ruthenium silicide Ru5Si3 [Pbam, orthorhombic]
functional: r²SCAN
modulus of rigidity: 122 GPa
elastic modulus (E): 318 GPa

sodium magnesium fluoride Na4MgF6 [R-3c, rhombohedral]
functional: r²SCAN
calculated energy band gap: 7.2 eV

polar orthorhombic zirconium oxide, O_{i}
functional: r²SCAN, against HSE06's band edges
donor level below the CBM: 4.63 eV
acceptor level position above Ev: 2.16 eV
energy separation between the deepest defect level and the nearest band edge: 2.16 eV

hexagonal cadmium(II) telluride, Cu_{Cd}
functional: the study of a defect (r²SCAN+rVV10, against HSE06's band edges, with one trapped carrier's self-interaction removed)
mid-gap defect formation energy in the most favourable chemical-potential limit: 0.29 eV